Computed values

[DD-PBE0 on HSE06 geometries] monoclinic HfO2, copper-lutetium pair (Cu_i–Lu_Hf), charge -1, spin 1/2, about C1 symmetry, nucleus: O with 1 Cu at 1.96 Å, 2 Hf at 2.07 to 2.11 Å and 1 Lu at 2.22 Å, 1.96 Å from the atom with the most spin (remark: this charge is never the stable one): isotropic ¹⁷O hyperfine coupling a = -27.0 MHz, axial ¹⁷O hyperfine coupling b (A∥ = a + 2b) = -12.3 MHz, quadrupole coupling eQVzz/h of ¹⁷O = -2.38 MHz, net spin on the atom (in its Voronoi cell) = 0.074 electrons
[r2SCAN+rVV10] surface-fluorinated β-Ga2O3(010), 11.6 F nm⁻², ligand transfer F* + B(NMe2)3 → NMe2* + BF(NMe2)2, which hands NMe2 to a top Ga atom (originally bonded to 3 F and 2 O), 1.37 nm² slab cell (remark: not checked against measurements; the surface is metastable, as it has a lower form): energy of the most strongly bound state found (relative to the separated reactants) = -2.27 eV, reaction energy (from the most strongly bound state found to the separated products) = 1.12 eV
[r2SCAN] CuAl2 [I4/mcm], free-standing 3.11 nm thick (110) film, 29 atomic layers, both faces Al-terminated and cut 1.35 Å above the next Al layer, with 4.9 N atoms/nm² adsorbed in an ordered layer on the top face: density of states at the Fermi level (per atom of the conductor) = 0.349 states/(eV atom)
[r2SCAN with half a core hole] amorphous gallium-zinc oxide (5:1 Ga:Zn), O atom (neighbours Ga at 1.81 Å (which has 4 O), Ga at 1.82 Å (4 O), Zn at 2.07 Å (4 O); 3.41 Å from the defect) at an O vacancy (charge 0; the missing O was bonded to 2 Ga and 1 Zn; nearest metals Ga at 1.2 Å, Ga at 1.6 Å, Zn at 2.5 Å, Ga at 3.1 Å and Ga at 3.3 Å), 1 eV broadening, energies calibrated against the measured ZnO peak (remark: such values missed their lab check; a learned potential made the glass): onset of the O K-edge absorption (where the cross-section reaches 0.25 Mb) = 532.59 eV, centroid of the O K-edge absorption (over 528 to 548 eV) = 539.06 eV, peak energy of the O K-edge absorption (1st of 3 peaks) = 535.3 eV, peak energy of the O K-edge absorption (2nd of 3 peaks) = 539.9 eV, peak energy of the O K-edge absorption (3rd of 3 peaks) = 546.2 eV
[HSE06 on r2SCAN geometries] MgZnO2 (Pmc21) with Ga on 12.5% of the Zn sites (2.6×10²¹ cm⁻³), ordered alloy, periodic array of neutral dopants, at the undoped r2SCAN lattice, no spin-orbit coupling (remark: this method missed its lab check): rise of the absorption edge (undoped host with as many electrons in rigid bands) = 1.617 eV, optical effective mass (undoped host with as many electrons in rigid bands) = 0.575 m_e, unscreened plasma energy (undoped host with as many electrons in rigid bands) = 2.52 eV
[LC-ωPBE-D3(BJ)/SMD//B3LYP-D4] reaction of H3O⁺(aq) with the TiO2 model cluster Ti(OH)3-OTi(OH)3 that hydrolyzes the Ti–O bond, reactants plus 3 explicit H2O, etchant conc. 1 M, hydrolysis route (remark: this method missed its lab check; the metal has fewer neighbors than in many solids, so may react far more easily than its film; the metal may hold too few waters; ωB97M-V's barriers on metals are below measured ones; forms with a further bridge, which can be much lower, were left out): Gibbs energy barrier at 25 °C (largest rise from the reactants or any minimum reached first) = 32.8 kJ/mol, log10 of the Eyring rate per bond in s⁻¹ (25 °C, 1 mol/L of etchant) = 7.0
[r2SCAN ΔSCF on r2SCAN+rVV10 geometries] ZrO2(-111) (monoclinic, clean surface), F atom (bonded to H, and to Zr of the surface; donating an H bond to O) of intact adsorbed HF, adsorbed at an areal density of 0.75/nm² (remark: its lab check passed, but had no case like this; at best metastable, as a reacted form is lower): core-level F 1s binding energy (from the vacuum level of the adsorbate-free surface, calibrated to one measured line) = 691.00 eV
[PBEsol on HSE06 geometries] rutile TiO2 [P42/mnm], Mg on Ti's site next to Mg on Ti's site, charge -1, spin 1/2, about C1 symmetry, nucleus: Ti with 6 O at 1.80 to 2.16 Å, 2.16 Å from the atom with the most spin (remark: this charge is never the stable one): isotropic ⁴⁷Ti hyperfine coupling a = 1.17 MHz, axial ⁴⁷Ti hyperfine coupling b (A∥ = a + 2b) = -0.01 MHz, quadrupole coupling eQVzz/h of ⁴⁷Ti = -40.9 MHz, net spin on the atom (in its Voronoi cell) = -0.007 electrons
[r2SCAN with a full core hole] amorphous gallium-zinc oxide (1:1 Ga:Zn), O atom (of a hydroxyl; neighbours Ga at 1.83 Å (which has 4 O), Zn at 2.00 Å (4 O); H at 1.035 Å; 1.04 Å from the defect) at interstitial H (charge +1; as a hydroxyl; nearest metals Ga at 2.3 Å, Zn at 2.3 Å, Ga at 2.4 Å, Ga at 2.6 Å and Zn at 2.8 Å) (remark: such values missed their lab check; a learned potential made the glass): shift of the onset of the O K-edge absorption (relative to the same atom without the defect) = 1.72 eV, shift of the centroid of the O K-edge absorption (relative to the same atom without the defect) = 0.95 eV
[r2SCAN on HSE06 geometries] 4H-SiC [P6_3mc], fluorine-arsenic pair (F_C–As_Si), 4H polytype, charge +1, spin 1/2, on the hexagonal site of Si and the quasi-cubic site of C, about C1 symmetry, nucleus: Si with 4 C at 1.88 to 1.90 Å, 2.96 Å from the atom with the most spin: net spin on the atom (in its Voronoi cell) = 0.024 electrons
[r2SCAN+rVV10 on rev-vdW-DF2 geometries] pristine Re(0001), ordered monolayer of the thiol C6H6S (R-SH → RS* + ½ H2, R = phenyl), molecular coverage 3.81 nm⁻², 2 per periodic cell (remark: not checked against measurements): work function of the uncoated surface = 5.18 eV
[r2SCAN+rVV10] glassy HfAl2O5, one Kr atom, at rest in the lowest-energy site of one cell, centered 0.72 Å from the nearest atom of the pristine glass, shortest contact Kr–O 2.63 Å (remark: a learned potential made the glass; bonds of the glass change; counted from a lower form of the glass): harmonic wavenumber of the guest with the glass held still (highest mode) = 190 cm-1, harmonic wavenumber of the guest with the glass held still (2nd highest mode) = 150 cm-1, harmonic wavenumber of the guest with the glass held still (3rd highest mode) = 130 cm-1
[r2SCAN] Mo1 P1 [P-6m2], niobium diffusion via vacancies, occupying the Mo lattice site, associated with a missing Mo atom (remark: not checked against measurements; a structure wasn't relaxed in its final electronic state): solute-vacancy binding energy (positive if they attract) = 0.01 eV
[HSE06 on r2SCAN geometries] amorphous gallium-zinc oxide (1:2 Ga:Zn), O atom (bonded to 2 Ga and 1 Zn; 3.34 Å from the defect) at interstitial H (charge -1; as a hydroxyl; nearest metals Ga at 2.5 Å, Zn at 2.6 Å, Ga at 2.7 Å, Zn at 2.7 Å and Zn at 2.7 Å) (remark: such values missed their lab check; a learned potential made the glass; metals trap two of the electrons, and in HSE06 such forms are almost never as stable as charge +1; the sign means little, as η is near 1): quadrupole coupling C_Q of ¹⁷O = 5.07 MHz
[r2SCAN] In-Ga-Zn oxide (amorphous, 2:1:1 metal atomic ratio), O atom (bonded to 2 In and 1 Ga; 3.75 Å from the defect) at interstitial H (charge -1; as a hydroxyl; nearest metals Zn at 2.6 Å, Ga at 2.7 Å, In at 2.7 Å, In at 2.7 Å and Zn at 3.1 Å) (remark: not checked against measurements; a learned potential made the glass; it may ionize in a larger cell; metals trap two of the electrons, and in HSE06 such forms are almost never as stable as charge +1; without the cell's charged background, about 0.2 eV higher per unit of positive charge; with the core hole its sign may differ): initial-state O 1s binding-energy shift (relative to its element's mean in the defect-free film) = -0.04 eV, initial-state O 1s binding-energy shift (relative to the same atom without the defect) = 0.04 eV
[HISS] Si, silicon-germanium pair (Si_i–Ge_Si), total magnetic moment 0 μB for q = +2 and 1 μB for q = +1 (remark: one charge is never the lowest (negative U); such values missed their lab check): emission width at 0 K (hole capture at charge +1) = 0.21 eV
[r2SCAN] CuAu-I ordered InGaAs2 [P-4m2], Si on In's site next to Zn on Ga's site, an ordered alloy, in its lowest form at each charge (remark: not checked against measurements): relaxation volume (charge 0) = -16.1 Å³, slope of the formation energy with tensile biaxial strain in the (001) plane (charge 0) = 44 meV/%, slope of the formation energy with tensile strain under uniaxial stress along [100] of the tetragonal cell (charge 0) = 22 meV/%
[PBEsol on r2SCAN geometries] one excess Au atom in hydrogenated a-SiCN at 39 at.% H, most stable site in each amorphous cell, cell-averaged (remark: not checked against measurements; the glass is a bond-switching model; charge or spin leaves the guest in some cells; an electronic state is unsure; this method may prefer other sites; a charge between them is left out, as it didn't stay on the guest; inside a band): transition level above valence band (+3/+1) = -0.63 eV
[optB86b-vdW on r2SCAN geometries] N1 V1 [P-6m2], substitutional platinum impurity at the vanadium site, chemical potentials bounded by the elemental phases or spontaneous vacancy formation, competing compounds not considered (remark: not checked against measurements): solution energy (V-rich, Pt from bulk Pt) = 6.10 eV, solution energy (N-rich, Pt from bulk Pt) = 3.36 eV
[HSE06] cubic Y2O3, boron interstitial (remark: a lower state may be missing; a charge may not be stable; the carriers may be the host's own; the host's gap may be too narrow; this method missed its lab check): transition level above valence band (-2/-3) = 5.51 eV, transition level below conduction band (-2/-3) = 0.14 eV
[DD-RSH-CAM] Hf1 O4 Zr1 [P2_1], substitutional rhodium impurity at the zirconium site, ordered phase of the alloy: distance from the Rh atom to its nearest neighbour, O (charge 0) = 1.93 Å, displacement of the Rh atom from the lattice site (charge 0) = 0.28 Å, distance from the Rh atom to its nearest neighbour, O (charge -1) = 1.99 Å, displacement of the Rh atom from the lattice site (charge -1) = 0.35 Å, distance from the Rh atom to its nearest neighbour, O (charge -2) = 2.07 Å, displacement of the Rh atom from the lattice site (charge -2) = 0.30 Å
[LC-ωPBE-D3(BJ)/SMD//B3LYP-D4 with no outer waters and a literature proton hydration energy] reaction [Bi(C5H7O2)(H2O)6]²⁺ ⇌ [Bi(C5H7O2)(OH)(H2O)2]⁺ + 3 H2O + H⁺ in aqueous solution, ligand, in any protonation state: acetylacetonate (remark: the same calculation in ωB97M-V/SMD missed its lab check; the method's mean absolute error on like measurements is 4.1 log units): pKa at 25 °C = -2.0
[r2SCAN+rVV10] polar o-phase (Pca21) HfO2(001) with RuAl(110) top and bottom contacts shorted together, 8 cation planes thick, CsCl-type RuAl strained to fit the film, abrupt single-domain model, polarization counted from cubic fluorite, polarized from bottom to top, with one O moved from the film's outermost layer into the electrode at the top interface, one per 79 Å², neutral cell (remark: this method missed its lab check): energy to move that O into the electrode = 2.39 eV
[RPBE on rescaled r2SCAN geometries] Al1 Sc1 [Pm-3m], freestanding (100) thin film (t = 0.84 nm), 5-atomic-layer slab with two Al-terminated surfaces: density of states at the Fermi level = 0.472 states/(eV atom)
[optB86b-vdW] GaSe-type In2SeTe bilayer in AbbA BaaB stacking with the layers facing each other through their Se planes, each layer Se-In-In-Te from the interface outward, bottom-up stacking notation, uppercase anions (remark: not checked against measurements): interlayer shear mode of rigid layers = 12.1 cm-1, interlayer breathing mode of rigid layers = 22.9 cm-1
[HSE06 on r2SCAN geometries] single Sc impurity in porous organosilicate glass (SiCOH) with methyl groups numbering two-thirds of the Si atoms, most stable site in each amorphous cell, cell-averaged (remark: not checked against measurements; the glass is a bond-switching model): transition level above valence band (+2/+1) = 2.43 eV, transition level above valence band (+1/0) = 5.47 eV
[ωB97M-V/C-PCM//B3LYP-D4] aqueous-phase reaction between Si(CH3)2(OSiH3)(CH2CH3) and HF forming SiF(CH3)2(CH2CH3) and SiH3(OH), non-ionized species at 1 mol·L⁻¹ in pure water, solvent not modeled explicitly (remark: checked against only a few measurements): Gibbs energy of reaction at 25 °C = -32.2 kJ/mol
[TASK on r2SCAN+rVV10 geometries] 2H-MoS2 (P63/mmc) with Br on 2.08% of the S sites (7.7×10²⁰ cm⁻³), bulk layered crystal, periodic array of neutral dopants, at the undoped r2SCAN+rVV10 lattice, site symmetry 3m, no spin-orbit coupling (remark: not checked against measurements; another form is close in energy, and other methods may prefer it; its carriers are neither clearly free nor bound; the conduction band edge is ill-defined): shift on doping of the lowest level into which the conduction band edge splits (majority spin) = -0.352 eV, spectral weight of the lowest level into which the conduction band edge splits (majority spin) = 15 %, shift on doping of the second-lowest level into which the conduction band edge splits (majority spin) = -0.105 eV, spectral weight of the second-lowest level into which the conduction band edge splits (majority spin) = 19 %, shift on doping of the third-lowest level into which the conduction band edge splits (majority spin) = -0.023 eV, spectral weight of the third-lowest level into which the conduction band edge splits (majority spin) = 58 %
[HSE06-D3(BJ)//r2SCAN+rVV10] α-quartz SiO2 (10-10) slab, vicinal silanol coverage 7.6 nm⁻², etch step (*O)SiF3 + HF(g) + NH3(g) → *OH + NH3(g) + SiF4(g) (HF breaking the last Si-O back bond, with NH3 as the proton's relay; once the site has reacted with 2 HF), A_cell = 1.31 nm²: calculated gap of the thin slab with its surface states (before the step) = 7.29 eV, highest occupied level of the slab (before the step, relative to vacuum) = -9.28 eV, lowest unoccupied level of the slab (before the step, relative to vacuum) = -2.00 eV, calculated gap of the thin slab with its surface states (after the step, with any gaseous product gone) = 7.45 eV, highest occupied level of the slab (after the step, with any gaseous product gone, relative to vacuum) = -9.05 eV, lowest unoccupied level of the slab (after the step, with any gaseous product gone, relative to vacuum) = -1.60 eV
[r2SCAN] added nitrogen atom in amorphous Ir45Ta55, avg. over cells, site of lowest energy (remark: a learned potential made the glass): distance from N to the nearest host atom = 2.10 Å, coordination number of N = 6
[r2SCAN ΔSCF on r2SCAN+rVV10 geometries] adsorbate-free In2O3(111) in the bixbyite structure, N atom (bonded to 2 C and Si, and to In of the surface) of intact adsorbed SiMe3(NMe2), adsorbed at an areal density of 0.56/nm² (remark: its lab check passed, but had no case like this): core-level N 1s binding energy (from the vacuum level of the adsorbate-free surface, calibrated to one measured line) = 404.66 eV
[r2SCAN] B2 Ti1 [P6/mmm], structure type AlB2, tensile axis ∥ [0001], other σij = 0: transverse strain (perpendicular to the load and to [2-1-10], at 1% tensile strain) = -0.1 %, transverse strain (perpendicular to the load and to [2-1-10], at 2.5% tensile strain) = -0.3 %, transverse strain (perpendicular to the load and to [2-1-10], at 5% tensile strain) = -0.6 %, transverse strain (perpendicular to the load and to [2-1-10], at 7.5% tensile strain) = -0.8 %, transverse strain (perpendicular to the load and to [2-1-10], at 10% tensile strain) = -1.0 %, transverse strain (perpendicular to the load and to [2-1-10], at 12.5% tensile strain) = -1.2 %